First-principles data

* B4N3As [Imm2], on the lattice of B4N3P: PBE+D3(BJ) mean nearest-neighbour (NN) spacing 1.506 Å, average distance from the As site to its 3 nearest neighbors 1.745 Å
* tin dioxide [#136], same cell size and shape as IrO2: PBEsol mean nearest-neighbour (NN) spacing 1.934 Å, average distance from the Sn site to its 6 nearest neighbors 1.975 Å
* Cd2SSe [#186], same cell size and shape as Hg2SSe: PBEsol mean nearest-neighbour (NN) spacing 2.580 Å, average distance from the Cd site to its 4 nearest neighbors 2.609 Å
* SnPb4SeTe4 [#44], +2.4% [001] uniaxial strain, lateral dimensions fixed: PBE mean nearest-neighbour (NN) spacing 3.124 Å, min. Sn–1NN distance 3.114 Å, distance from Sn to its farthest first-shell neighbor 3.300 Å
* Hg5SSe2Te2 [#44], same cell size and shape as Cd5SSe2Te2: r²SCAN mean nearest-neighbour (NN) spacing 2.678 Å, average distance from the Hg site to its 4 nearest neighbors 2.710 Å
* ReMoS4, 2D sheet, +1% in-plane uniaxial strain perpendicular to the shortest lattice vector, other dimensions fixed: PBE mean nearest-neighbour (NN) spacing 2.399 Å, distance between the outermost atomic planes 3.247 Å, min. S–1NN distance 2.385 Å, distance from S to its farthest first-shell neighbor 2.474 Å
* GeSiO4 [#82], +2.4% biaxial strain in (110), no Poisson relaxation: r²SCAN mean nearest-neighbour (NN) spacing 1.643 Å, min. Si–1NN distance 1.623 Å, distance from Si to its farthest first-shell neighbor 1.624 Å
* cubic hafnia [#225]: PBEsol (remark: doubtful) mean nearest-neighbour (NN) spacing 2.185 Å
* Al2GaN3 [#156], +3% biaxial strain in (0001), no Poisson relaxation: PBE mean nearest-neighbour (NN) spacing 1.938 Å, min. Al–1NN distance 1.913 Å, distance from Al to its farthest first-shell neighbor 1.967 Å
* Nb2HfN3 [#12], same cell size and shape as TaNb2N3: r²SCAN mean nearest-neighbour (NN) spacing 2.168 Å, average distance from the Hf site to its 6 nearest neighbors 2.184 Å
* Zn2CdS2Se [#156], same cell size and shape as MgZn2S2Se: PBEsol mean nearest-neighbour (NN) spacing 2.340 Å, average distance from the Cd site to its 4 nearest neighbors 2.495 Å
* WTiS2Se2, 2D sheet: PBEsol mean nearest-neighbour (NN) spacing 2.447 Å, distance between the outermost atomic planes 3.335 Å, lattice constant a 3.246 Å, lattice constant b 5.725 Å, average distance from the Ti site to its 6 nearest neighbors 2.494 Å
* FeNi [#187], +4.5% [1-100]/[0001] shear strain: PBEsol mean nearest-neighbour (NN) spacing 2.440 Å, min. Fe–1NN distance 2.440 Å, distance from Fe to its farthest first-shell neighbor 2.547 Å
* TiVO4 [I-4m2], +2% biaxial strain in the (110) plane, other dimensions held: PBEsol mean nearest-neighbour (NN) spacing 1.934 Å, min. V–1NN distance 1.927 Å, distance from V to its farthest first-shell neighbor 1.940 Å
* HfCaAs2 [#166], +1% biaxial strain in (0001), no Poisson relaxation: PBEsol mean nearest-neighbour (NN) spacing 2.774 Å, min. Ca–1NN distance 2.929 Å, distance from Ca to its farthest first-shell neighbor 2.929 Å
* Au3Ga3Se4Te2, sheet, on the lattice of In3Ga3Se4Te2: PBE mean nearest-neighbour (NN) spacing 2.517 Å, distance between the outermost atomic planes 6.023 Å, average distance from the Au site to its 4 nearest neighbors 2.828 Å